First-principles data

| Compound | Symmetry | System | Functional | Remark | Result |
|---|---|---|---|---|---|
| cassiterite (stannic oxide) | - | Ni atom occupying a Sn lattice site, μ_tot(q = -1) = 3 μB, μ_tot(q = -2) = 2 μB | r2SCAN | the spin is unsure; such barriers missed their lab check, and real ones can be far lower | electron capture barrier E_b (classical, CCD, initial charge state q = -1) 0.05 eV; Marcus barrier height for electron trapping at the defect with charge -1 0.05 eV; Marcus-theory energy barrier to hole capture, initial charge -2 0.35 eV |
| additional Ar atom in a-Ta2N | - | in one cell, at the highest saddle of the easiest endless path, with nearby atoms Ta 2.42, Ta 2.44, Ta 2.51, N 2.58, N 2.59, N 2.61, Ta 2.72, Ta 3.01, Ta 3.01 Å away, without zero-point energy | RPBE on rescaled r²SCAN geometries | not checked against measurements; a most stable site has a host atom moved to another place, and a lower one may have been missed; for H in metallic glasses such barriers are mostly above the measured ones; a learned potential made the glass | energy barrier to diffusion E_diff 4.47 eV |
| F interstitial in amorphous In-Ga-Zn-O (In:Ga:Zn = 4:1:1) | - | site where it relaxes to a fluoride ion in the -1 charge state, F coordinated to two Zn (2.02, 2.14 Å) and one In (2.26 Å), Fermi level at the CBM, referenced to ½F2 | DD-PBE0 | a learned potential made the glass; not checked against measurements; one site in one model; includes a lasting rearrangement of the glass | defect formation energy, q = -1 -3.54 eV |
| amorphous AlOF | - | ligand transfer F* + HI → I* + HF, which hands I to a top Al atom (originally bonded to 4 F and 2 O), periodic surface cell, 1.39 nm² in area | RPBE//r²SCAN+rVV10 | not checked against measurements; one site of one small amorphous model; the starting site has a lower form | E_ads before reaction (negative = bound) -0.06 eV; net reaction energy including product desorption, relative to the separated reactants 0.68 eV; energy change from the separated reactants to the products as adsorbed, desorption not included 0.98 eV; energy change on desorption of the gaseous product -0.30 eV |
| GaN | P63mc | cleavage through a sheet of In on Ga sites in the (10-10) plane, wurtzite structure, 1.51 In per nm² or 1 per 4 primitive cells of the plane, neutral cell, cut between atomic planes 1.84 Å apart, with Ga and N outermost on both sides | r2SCAN | not checked against measurements | relaxed ΔW_sep per In atom (bulk-to-surface E_seg, negative if embrittling) -0.23 eV; relative shift of the relaxed separation work from the pure-crystal value -1.5 %; relaxed cleavage energy (sum over both faces) 3.66 J m-2 |
| the aqueous cleavage of the Ta-O bond of TaO(OH)2-OTaO(OH)2 (a cluster model of Ta2O5) by HCl | - | 3 further explicit waters, etchant at 1 mol/L, its parts already together, a path on which the metal first binds the new group | ωB97M-V/C-PCM//B3LYP-D4 | this method missed its lab check; rough, as its top isn't a saddle; the metal has fewer neighbors than in many solids, so may react far more easily than its film; the metal may hold too few waters; ωB97M-V's barriers on metals are below measured ones; forms with a further bridge, which can be much lower, were left out | Gibbs energy of activation at 25 °C taken as the largest increase from the reactants or any preceding minimum on or off the reaction path 94.6 kJ mol⁻¹; decadic logarithm of the Eyring–Polanyi rate per bond in s⁻¹ at 25 °C with the pre-formed etchant complex at 1 mol dm⁻³ -3.8 |
| the gas-phase protolysis Pt(MeCp)(CH3)3 + N2H4 → Pt(NH2NH)(MeCp)(CH3)2 + CH4 | - | - | ωB97M-V//ωB97X-D3(BJ) | this method missed its lab check on transition metals' reaction enthalpies | Gibbs free energy change for the reaction at 100 °C and 1 bar 14.8 kJ mol⁻¹; Gibbs free energy change for the reaction at 200 °C and 1 bar 18.0 kJ mol⁻¹; Gibbs free energy change for the reaction at 300 °C and 1 bar 21.1 kJ mol⁻¹; Gibbs free energy change for the reaction at 400 °C and 1 bar 24.2 kJ mol⁻¹ |
| SiH2(CH3)2···Al(CH3)2Cl product complex formed by gas-phase ligand exchange between SiH2ClCH3 and Al(CH3)3 | - | total electron spin 0 | PBE0-D3(BJ)//ωB97X-D3(BJ) | not checked against measurements | enthalpy at 298 K with respect to the infinitely separated reactants -111.6 kJ mol⁻¹ |
| free-standing fluorite-type CeO2 (Fm-3m) nanosheet with (111) faces and 5 cation layers | - | per face and per 51 Å² cell: 1 O exchanged, each for 2 Cl | r²SCAN+rVV10 | not checked against measurements | bulk-referenced out-of-plane strain between cation planes 1 and 2 (labeled from the surface, two-face average) -0.4 %; bulk-referenced out-of-plane strain between cation planes 2 and 3 (labeled from the surface, two-face average) 0.1 % |
| alpha-aluminum oxide | - | Rh atom occupying an Al lattice site, charge -3, spin 1/2, about C1 symmetry, nucleus: O with 3 Al at 1.79 to 1.86 Å and 1 Rh at 2.12 Å, 2.12 Å from the atom with the most spin | r²SCAN on HSE06 geometries | this charge is never the stable one; in a test radical the isotropic part was over 25% off the all-electron value | ¹⁷O isotropic hyperfine coupling constant -45.0 MHz; axial component of the ¹⁷O hyperfine tensor, (A∥ − A_iso)/2 -10.9 MHz |
| MoSi2 | I4/mmm | Hf migration by the vacancy mechanism, on Mo's site, paired with a vacancy of Mo, rich limits set by the pure elements or spontaneous vacancies, ignoring other compounds | RPBE on r²SCAN geometries | the same calculation in r2SCAN missed its lab check; may not be converged with the cell's size; an upper bound; diffusion in real samples may be far faster | E_a for diffusion, equilibrium c_v, Mo-rich 9.17 eV; E_a for diffusion, equilibrium c_v, Si-rich 7.79 eV |
| gaseous Si(OMe)3(OiPr) | - | name: isopropoxytrimethoxysilane | binary-encounter-Bethe (BEB) theory on G0W0 levels//ωB97X-D3(BJ) | not checked against measurements | Maxwellian electron-impact ionization rate coefficient at T_e = 2 eV 3.7e-16 m³/s; Maxwellian electron-impact ionization rate coefficient at T_e = 3 eV 3.7e-15 m³/s; Maxwellian electron-impact ionization rate coefficient at T_e = 5 eV 2.8e-14 m³/s; Maxwellian electron-impact ionization rate coefficient at T_e = 10 eV 1.7e-13 m³/s |
| AlP | F-43m | in tension along [100], other stresses relaxed | r2SCAN | - | [010] lateral strain at a longitudinal tensile strain of 30% -5.0 % |
| formation of PtH(GeH3)(CH3)2(CO) from Pt(CH3)2(CO) and GeH4 by gas-phase oxidative addition | - | - | collision-limit rate theory on PW6B95-D3(BJ)//ωB97X-D3(BJ) | the same calculation in ωB97M-V missed its lab check on rates; no saddle was found, and the real rate may be far lower; a species has a lower, rearranged form; may be far slower at low pressure; the bond is only partly broken in the product | log10 of an upper bound on the high-pressure-limit rate coefficient in cm³ molecule⁻¹ s⁻¹ at 100 °C -9.5; log10 of an upper bound on the high-pressure-limit rate coefficient in cm³ molecule⁻¹ s⁻¹ at 200 °C -9.5; log10 of an upper bound on the high-pressure-limit rate coefficient in cm³ molecule⁻¹ s⁻¹ at 300 °C -9.5; log10 of an upper bound on the high-pressure-limit rate coefficient in cm³ molecule⁻¹ s⁻¹ at 400 °C -9.4 |
| nitrided 4H-SiC(11-20)/SiO2 stack | - | Si atom (bonded to 4 C at 1.88 to 1.91 Å; 4.5 Å from the defect's centre; 6.8 Å into the 4H-SiC from the interface) at interstitial H (charge +1; 4.8 Å into the 4H-SiC from the interface) in a stack | r²SCAN ΔSCF on HSE06 geometries | atoms' shifts narrowly missed their lab check; one small model of the interface; the frozen core made Si's shifts 12% too large in test molecules | Si 2p binding energy minus its average over interior sites of the 4H-SiC without the defect 0.40 eV |
| alpha-quartz SiO2 | P3221 | C on O's site next to Zr on Si's site, charge +1, spin 1/2, about C1 symmetry, nucleus: Si with 3 O at 1.60 to 1.72 Å and 1 C at 1.82 Å, 1.82 Å from the atom with the most spin | r²SCAN on HSE06 geometries | a lower, rearranged state exists | spin density integrated over the atom's Voronoi cell 0.033 electrons |